Calculated properties

* clean Ru(0001) compared with amorphous HfO₂ with an OH density of 6.7 nm⁻², initial uptake of HfCl4 after the inhibitor bis(dimethylamino)dimethylsilane (100 Pa; a layer with a one-molecule gap in each cell wherever it stays), 10 Pa precursor partial pressure: transition-state theory on optB88-vdW//r2SCAN+rVV10 (no better than guessing on published processes) (remark: r2SCAN+rVV10 missed its lab check on sticking probabilities; first steps on ideal surfaces, not a film's selectivity; one patch of a glass that a learned potential made; this approach missed its lab check on selectivity; uptake on HfO2 may be too high; uptake on Ru(0001) may be too high) log10 of the uptake rate on Ru(0001) over that on HfO2 (150 °C) 0.0, log10 of the uptake rate on Ru(0001) over that on HfO2 (250 °C) 0.0, log10 of the uptake rate on Ru(0001) over that on HfO2 (350 °C) 0.0